Calculated properties

formula  space group  system  method  result
NiAsS  P213  -  PBEsol+DMFT  largest local d moment surviving at long times in the paramagnet 0.132 μ_B; max. d-shell μ<sub>inst</sub> 1.055 μ_B
wurtzite-derived beryllium silicon nitride  -  Au<sub>Be</sub> defect, site fraction 1/8  r²SCAN+D3(BJ)  calculated max. energy gap near E<sub>F</sub> 3.667 eV; calculated energy of the lowest unoccupied state relative to the highest occupied state 0.546 eV
(010) ordered In<sub>0.5</sub>Ga<sub>0.5</sub>S surface  P2<sub>1</sub>/m, monoclinic  9.2 Å thick film  vdW-DF3-opt1  valence band maximum below the vacuum level 5.05 eV
ordered Hf<sub>0.75</sub>Ti<sub>0.25</sub>C  Cmce, orthorhombic  -  PET-OMat-S (machine-learned potential)  incompressibility 214 GPa
ordered Hf<sub>2.5</sub>Zr<sub>0.5</sub>GaO  Amm2, orthorhombic  -  SOGGA  calculated E<sub>gap</sub> 0.00 eV
(11-20) Ca<sub>2</sub>SrN<sub>2</sub> surface  P-3m1, trigonal  11.8 Å thick film  PET-OMat-S (machine-learned potential)  surface energy σ 0.86 J/m²
InZnLa<sub>2</sub>  P4/mmm, tetragonal  In<sub>Zn</sub><sup>×</sup> defect, 32-atom supercell, referenced to the pure elements  DFT-PBEsol  E<sub>f</sub> -0.37 eV
Au<sub>3</sub>Na<sub>2</sub>KAsP  R3m, rhombohedral  -  DFT-HSE06  formation energy -0.48 eV per atom